{"compound": "LaY3O6", "space_group": "P3m1", "system": "neutral Y vacancy (site 2 of 3), 30-atom cell, from the pure elements", "method": "DFT-PBEsol", "E_f [eV]": 13.30}
{"compound": "WSSe", "space_group": "P-3m1", "system": "two-dimensional (2D) nanosheet, N = 2 layers", "method": "LDA (VWN)", "remark": "doubtful: it includes the strain energy of another functional's geometry", "energy of cleavage [J/m^2]": 0.22}
{"compound": "Zn", "space_group": "Fm-3m", "system": "(001) surface, 9.6 Å film", "method": "DFT-PBEsol", "⟨d_NN⟩ [Å]": 2.703, "shortest interatomic distance d_min [Å]": 2.703}
{"compound": "ordered Hf0.2Ti0.8N(001)", "space_group": "I4/m", "system": "4.3 Å slab", "method": "DFT-PBE", "surface energy γ [J/m^2]": 1.34}
{"compound": "ordered PtGe0.5Si0.5", "space_group": "Pmma", "method": "DFT-PBE", "near-Fermi-level density of states (DOS, window half-width ≈ 0.2 eV) [states/eV per atom]": 0.162}
{"compound": "indium monotelluride", "space_group": "I4/mcm", "system": "selenium atom occupying a tellurium lattice site, biaxial ε_∥ = +1% on (001), doping level 1/16", "method": "DFT-PBEsol", "lattice parameter a [Å]": 8.416, "c-axis length [Å]": 6.969, "average nearest-neighbor distance at the 2-coordinate dopant site [Å]": 2.635, "relative change in volume per atom [%]": -0.417}
{"compound": "lithium bismuthate(11-20)", "space_group": "R-3c", "system": "10.9 Å slab", "method": "DFT-PBE", "surface energy γ [J/m^2]": 0.98}
{"compound": "Ni2Al3", "system": "slab cut parallel to the (0001) plane, with a thickness of about 10 Å", "method": "DFT-PBE", "near-Fermi-level density of states (DOS, window half-width ≈ 0.2 eV) [states/eV per atom]": 0.252}
{"compound": "ordered Hf0.5Ti0.5O2(100)", "space_group": "I-4m2", "system": "3.9 Å slab", "method": "DFT-PBEsol", "electron affinity [eV]": 3.54}
{"compound": "Al2GaAs3(100)", "space_group": "I-4m2", "system": "10.1 Å slab", "method": "DFT-PBE", "remark": "doubtful: it includes the strain energy of another functional's geometry", "surface energy γ [J/m^2]": 0.67}
{"compound": "BSb", "system": "Ge substituting for B in a sheet, 1 in 16", "method": "DFT-PBE", "electron affinity [eV]": 4.60}
{"compound": "CuPt-ordered In0.5Ga0.5As(11-20)", "space_group": "R3m", "system": "8.3 Å slab", "method": "DFT-PBEsol", "ionization potential [eV]": 4.97}
{"compound": "AlSb", "space_group": "R-3m", "system": "sheet, 1 layer", "method": "r2SCAN+D3(BJ)", "remark": "doubtful: two programs disagree under rev-vdW-DF2", "energy of cleavage [J/m^2]": 0.46}
{"compound": "Zn4Cd2Se3Te3", "space_group": "P3m1", "system": "neutral tellurium monovacancy (site 1 of 3), vs. pure elements, 36 atoms/cell", "method": "WC", "remark": "doubtful: it includes the strain energy of another functional's geometry", "E_f [eV]": 2.81}
{"compound": "tin carbide", "space_group": "P63mc", "method": "DFT-PBEsol", "lattice parameter a [Å]": 3.551, "c-axis length [Å]": 11.61, "theoretical density [g cm⁻³]": 6.846, "⟨d_NN⟩ [Å]": 2.175, "shortest distance between non-H atoms [Å]": 2.174}
{"compound": "ordered Ta0.5Nb0.5P(100)", "space_group": "Imm2", "system": "5.0 Å slab", "method": "DFT-r2SCAN", "surface energy γ [J/m^2]": 2.87}
{"compound": "body-centered cubic gold", "method": "DFT-r2SCAN", "near-Fermi-level density of states (DOS, window half-width ≈ 0.4 eV) [states/eV per atom]": 0.271}
{"compound": "MgCa3LiB3N6", "space_group": "R-3m", "method": "DFT-r2SCAN", "volume [Å³/atom]": 12.0}
{"compound": "3R-niobium disulfide", "space_group": "R3m", "system": "two-dimensional (2D) nanosheet, N = 3 layers", "method": "DFT (LDA)", "near-Fermi-level density of states (DOS, window half-width ≈ 0.2 eV) [states/eV per atom]": 0.919}
{"compound": "InBSb2", "space_group": "P-4m2", "system": "germanium atom occupying an indium lattice site, site fraction 1/8", "method": "PET-OMat-S (machine-learned potential)", "energy of substitution [eV]": 0.34}
{"compound": "SrAgAs", "space_group": "P63/mmc", "system": "(11-20) surface, 4.4 Å film", "method": "DFT-PBE", "ionization potential [eV]": 3.77}
{"compound": "Ti3SeS2(010)", "space_group": "Cm", "system": "6.5 Å slab", "method": "DFT-r2SCAN", "remark": "doubtful: it includes the strain energy of another functional's geometry", "surface energy γ [J/m^2]": 1.55}
{"compound": "tantalum nitride(10-10)", "space_group": "P-62m", "system": "6.0 Å slab", "method": "PW91", "remark": "doubtful: it includes the strain energy of another functional's geometry", "surface energy γ [J/m^2]": 3.34}
{"compound": "CdNi3Ti3Si2", "space_group": "Amm2", "method": "MACE-MPA-0 (machine-learned potential)", "modulus of rigidity (Hill average) [GPa]": 35.67, "VRH-averaged elastic modulus E [GPa]": 98.23, "frequency of the highest optical mode at Γ in the computed cell [cm^-1]": 315.1}